Relaxed structures from a DFT study of one Cl atom on free-standing graphene with a 21.8° tilt boundary of pentagons and heptagons

They can include metastable forms, forms that only their symmetry keeps from distorting, and reference structures, such as a clean host or a free molecule. Many lattices were held, and may come from another functional. Learned potentials proposed many of the starting structures, and made any amorphous part.

A sheet (96 C and 1 Cl atoms), relaxed in r2SCAN+rVV10:
97
Lattice="13.0581 0 0 0 19.3566 0 0 0 14" pbc="T T F"
C 3.17 9.679 5.548
C 8.376 6.262 5.642
C 6.982 6.59 5.642
C 4.219 7.158 5.641
C 10.748 7.157 5.621
C 2.804 7.301 5.621
C 9.333 7.3 5.598
C 6.507 7.965 5.606
C 13.036 7.966 5.611
C 5.112 8.292 5.61
C 11.641 8.292 5.606
C 2.318 8.573 5.561
C 8.848 8.574 5.555
C 0.963 8.96 5.569
C 7.493 8.961 5.567
C 4.558 9.68 5.582
C 9.7 9.681 5.557
C 11.087 9.681 5.588
C 0.963 10.4 5.564
C 7.493 10.4 5.579
C 2.317 10.786 5.551
C 8.849 10.789 5.576
C 5.112 11.065 5.607
C 11.641 11.069 5.622
C 6.507 11.393 5.62
C 13.036 11.396 5.613
C 2.803 12.058 5.599
C 9.333 12.06 5.646
C 4.218 12.201 5.623
C 1.846 13.094 5.649
C 10.272 4.734 5.714
C 8.851 4.934 5.7
C 6.064 5.513 5.698
C 12.592 5.513 5.7
C 4.679 5.808 5.698
C 11.207 5.805 5.673
C 1.846 6.265 5.675
C 0.452 6.591 5.658
C 10.749 12.206 5.664
C 0.45 12.768 5.655
C 6.981 12.768 5.673
C 8.376 13.098 5.703
C 4.677 13.549 5.678
C 11.209 13.553 5.737
C 6.062 13.844 5.709
C 12.59 13.846 5.728
C 2.319 14.418 5.707
C 3.738 14.62 5.714
C 8.375 2.511 5.831
C 5.609 3.084 5.824
C 12.138 3.082 5.841
C 4.215 3.412 5.832
C 10.746 3.403 5.801
C 1.383 3.868 5.813
C 7.915 3.86 5.756
C 6.528 4.157 5.755
C 13.056 4.159 5.777
C 3.742 4.738 5.759
C 2.32 4.939 5.752
C 8.846 14.423 5.797
C 10.274 14.631 5.83
C 6.526 15.198 5.78
C 13.054 15.202 5.793
C 1.381 15.494 5.771
C 7.911 15.493 5.836
C 4.21 15.946 5.781
C 5.605 16.273 5.814
C 1.84 16.834 5.826
C 3.252 16.979 5.836
C 5.096 0.723 5.936
C 7.482 1.377 5.881
C 6.084 1.706 5.877
C 3.256 2.379 5.906
C 9.792 2.367 5.87
C 1.843 2.52 5.896
C 12.142 16.279 5.928
C 8.37 16.842 5.944
C 6.077 17.645 5.879
C 0.934 17.973 5.917
C 7.478 17.975 5.936
C 3.74 18.25 5.92
C 5.092 18.631 5.917
C 1.5 0.006 5.965
C 2.889 0 5.966
C 3.744 1.106 5.962
C 10.281 1.101 6.037
C 0.951 1.382 5.953
C 12.611 1.71 5.965
C 10.743 15.945 5.968
C 12.626 17.636 6.019
C 8.031 19.35 5.977
C 11.627 0.738 6.108
C 9.782 16.984 6.077
C 9.422 19.346 6.121
C 10.247 18.246 6.257
C 11.651 18.641 6.434
Cl 11.86 18.674 8.452

A sheet (96 C and 1 Cl atoms, net moment 0.9 μB), relaxed in r2SCAN+rVV10:
97
Lattice="13.0581 0 0 0 19.3566 0 0 0 14" pbc="T T F"
C 2.891 0.001 5.598
C 8.033 -0.002 5.635
C 5.097 0.72 5.616
C 11.631 0.717 5.629
C 3.743 1.106 5.604
C 10.275 1.104 5.621
C 3.743 18.25 5.615
C 10.273 18.248 5.595
C 5.094 18.633 5.621
C 11.63 18.633 5.608
C 9.422 19.354 5.6
C 1.507 0.006 5.65
C 0.953 1.383 5.672
C 7.48 1.383 5.666
C 6.083 1.709 5.662
C 12.615 1.707 5.677
C 3.257 2.377 5.663
C 9.788 2.374 5.679
C 1.844 2.519 5.688
C 8.372 2.516 5.693
C 5.609 3.085 5.701
C 12.139 3.083 5.717
C 4.215 3.412 5.708
C 10.746 3.41 5.724
C 1.383 3.867 5.737
C 7.912 3.866 5.738
C 6.527 4.16 5.744
C 6.527 15.194 5.736
C 13.055 15.197 5.747
C 1.384 15.491 5.735
C 7.911 15.488 5.724
C 4.214 15.944 5.707
C 10.746 15.943 5.698
C 5.608 16.27 5.698
C 12.138 16.271 5.699
C 1.847 16.832 5.696
C 8.371 16.836 5.675
C 3.255 16.978 5.668
C 9.786 16.979 5.651
C 6.083 17.643 5.66
C 12.609 17.645 5.668
C 0.95 17.975 5.724
C 7.478 17.97 5.656
C 13.056 4.159 5.753
C 3.742 4.738 5.761
C 10.272 4.736 5.772
C 2.319 4.938 5.771
C 8.848 4.937 5.776
C 6.063 5.515 5.788
C 12.592 5.514 5.795
C 4.678 5.808 5.797
C 11.208 5.808 5.805
C 1.846 6.264 5.819
C 8.375 6.264 5.821
C 0.452 6.591 5.827
C 6.981 6.591 5.824
C 4.218 7.158 5.837
C 10.748 7.158 5.843
C 9.333 12.055 5.849
C 4.218 12.198 5.835
C 10.748 12.199 5.836
C 0.452 12.765 5.824
C 6.981 12.764 5.818
C 1.846 13.092 5.816
C 8.375 13.091 5.811
C 4.678 13.546 5.794
C 11.208 13.548 5.795
C 6.062 13.84 5.782
C 12.593 13.844 5.788
C 2.319 14.418 5.768
C 8.848 14.417 5.761
C 3.741 14.618 5.76
C 10.272 14.618 5.754
C 2.804 7.301 5.853
C 9.333 7.3 5.857
C 6.506 7.966 5.855
C 13.036 7.966 5.858
C 5.111 8.292 5.854
C 11.64 8.292 5.859
C 2.317 8.572 5.893
C 8.847 8.572 5.894
C 0.963 8.959 5.888
C 7.492 8.958 5.886
C 3.17 9.678 5.898
C 4.558 9.678 5.873
C 9.699 9.678 5.899
C 11.087 9.678 5.876
C 0.963 10.398 5.887
C 7.492 10.397 5.884
C 2.318 10.784 5.892
C 8.847 10.784 5.89
C 5.111 11.064 5.853
C 11.64 11.064 5.856
C 6.506 11.39 5.851
C 13.036 11.392 5.856
C 2.803 12.056 5.852
Cl 0.877 18.136 8.405

A sheet (96 C and 1 Cl atoms, net moment 1 μB), relaxed in r2SCAN+rVV10:
97
Lattice="13.0581 0 0 0 19.3566 0 0 0 14" pbc="T T F"
C 1.503 0.004 5.629
C 2.891 0.004 5.63
C 8.035 0.002 5.63
C 9.425 0.002 5.64
C 5.098 0.724 5.63
C 3.743 1.108 5.633
C 10.276 1.109 5.631
C 0.949 1.387 5.627
C 7.482 1.387 5.623
C 6.085 1.713 5.626
C 12.615 1.716 5.625
C 3.257 2.38 5.629
C 9.789 2.378 5.619
C 1.843 2.522 5.624
C 8.374 2.521 5.619
C 5.61 3.088 5.624
C 12.14 3.089 5.616
C 4.216 3.415 5.625
C 10.747 3.415 5.617
C 1.383 3.871 5.62
C 7.913 3.87 5.617
C -0.001 4.165 5.615
C 6.528 4.164 5.62
C 3.743 4.742 5.622
C 10.273 4.741 5.616
C 2.32 4.943 5.62
C 8.85 4.942 5.616
C 6.064 5.519 5.62
C 12.593 5.52 5.615
C 4.68 5.813 5.62
C 11.209 5.813 5.615
C 1.847 6.269 5.619
C 8.377 6.268 5.617
C 0.453 6.596 5.617
C 6.983 6.596 5.619
C 4.22 7.162 5.62
C 10.75 7.162 5.617
C 2.806 7.305 5.62
C 9.335 7.305 5.618
C 6.508 7.97 5.619
C 13.037 7.97 5.618
C 5.114 8.296 5.62
C 11.643 8.297 5.618
C 2.32 8.576 5.62
C 8.85 8.577 5.619
C 0.965 8.963 5.619
C 7.494 8.964 5.62
C 3.172 9.682 5.619
C 4.56 9.681 5.619
C 9.702 9.682 5.62
C 11.09 9.682 5.619
C 0.966 10.4 5.618
C 7.494 10.4 5.621
C 2.32 10.787 5.617
C 8.85 10.788 5.621
C 5.114 11.067 5.618
C 11.644 11.068 5.619
C 6.508 11.394 5.62
C 13.037 11.395 5.617
C 2.806 12.058 5.615
C 9.335 12.059 5.623
C 4.221 12.202 5.616
C 10.751 12.203 5.621
C 0.454 12.767 5.615
C 6.983 12.768 5.621
C 1.848 13.095 5.613
C 8.377 13.096 5.624
C 4.68 13.55 5.615
C 11.211 13.551 5.623
C 6.065 13.844 5.619
C 12.594 13.844 5.617
C 2.321 14.42 5.611
C 8.85 14.422 5.628
C 3.743 14.621 5.612
C 10.275 14.625 5.63
C 0 15.199 5.615
C 6.529 15.199 5.621
C 1.384 15.493 5.61
C 7.913 15.494 5.627
C 4.216 15.948 5.614
C 10.747 15.948 5.638
C 5.61 16.275 5.62
C 12.142 16.276 5.626
C 1.844 16.84 5.609
C 8.373 16.842 5.633
C 3.257 16.983 5.614
C 9.788 16.986 5.646
C 6.085 17.649 5.625
C 12.62 17.645 5.632
C 0.948 17.975 5.616
C 7.481 17.976 5.631
C 3.744 18.254 5.624
C 5.098 18.638 5.626
C 11.629 0.728 5.656
C 10.271 18.254 5.666
C 11.631 18.639 5.705
Cl 11.784 18.968 8.391

A sheet (96 C and 1 Cl atoms, net moment 1 μB), relaxed in r2SCAN+rVV10:
97
Lattice="13.0581 0 0 0 19.3566 0 0 0 14" pbc="T T F"
Cl 11.766 18.865 5.611
C 11.626 0.724 8.328
C 9.785 16.981 8.338
C 10.267 18.249 8.306
C 11.629 18.635 8.263
C 9.422 19.353 8.34
C 1.5 -0.001 8.362
C 2.888 -0.002 8.364
C 5.096 0.718 8.365
C 3.741 1.103 8.361
C 10.273 1.104 8.353
C 0.947 1.382 8.361
C 7.479 1.381 8.371
C 6.082 1.708 8.37
C 12.612 1.71 8.362
C 3.255 2.375 8.364
C 9.786 2.373 8.373
C 1.84 2.516 8.366
C 8.371 2.515 8.377
C 5.607 3.083 8.373
C 12.137 3.084 8.376
C 4.213 3.41 8.37
C 10.744 3.41 8.377
C 1.381 3.866 8.374
C 7.911 3.865 8.381
C 6.526 4.159 8.378
C 13.054 4.16 8.379
C 3.741 4.737 8.375
C 10.271 4.737 8.383
C 2.317 4.938 8.376
C 8.847 4.937 8.383
C 6.062 5.514 8.38
C 12.591 5.515 8.383
C 4.677 5.808 8.378
C 11.207 5.808 8.384
C 1.845 6.264 8.38
C 8.374 6.264 8.384
C 0.451 6.591 8.382
C 6.98 6.591 8.382
C 4.218 7.157 8.38
C 10.747 7.157 8.384
C 2.803 7.3 8.381
C 9.332 7.301 8.384
C 6.505 7.965 8.383
C 13.035 7.965 8.383
C 5.111 8.291 8.382
C 11.64 8.292 8.384
C 2.318 8.571 8.382
C 8.847 8.572 8.384
C 0.963 8.958 8.383
C 7.492 8.959 8.383
C 3.17 9.676 8.384
C 4.558 9.676 8.384
C 9.699 9.677 8.383
C 11.087 9.677 8.383
C 0.963 10.395 8.385
C 7.492 10.395 8.382
C 2.317 10.782 8.386
C 8.848 10.783 8.382
C 5.112 11.062 8.384
C 11.641 11.063 8.382
C 6.505 11.389 8.382
C 13.035 11.39 8.384
C 2.803 12.053 8.387
C 9.333 12.054 8.379
C 4.218 12.196 8.386
C 10.748 12.198 8.379
C 0.451 12.762 8.386
C 6.98 12.763 8.38
C 1.845 13.089 8.388
C 8.375 13.092 8.377
C 4.678 13.545 8.386
C 11.208 13.546 8.376
C 6.062 13.839 8.382
C 12.591 13.839 8.381
C 2.319 14.415 8.389
C 8.847 14.417 8.369
C 3.741 14.616 8.389
C 10.272 14.621 8.366
C 6.526 15.194 8.378
C 13.056 15.194 8.381
C 1.381 15.488 8.387
C 7.91 15.489 8.37
C 4.214 15.942 8.386
C 10.744 15.943 8.351
C 5.607 16.27 8.379
C 12.139 16.271 8.364
C 1.842 16.834 8.388
C 8.37 16.838 8.359
C 3.255 16.977 8.385
C 6.082 17.643 8.372
C 12.618 17.64 8.353
C 0.945 17.969 8.377
C 7.478 17.971 8.361
C 3.742 18.249 8.374
C 5.095 18.633 8.371
C 8.032 19.354 8.359
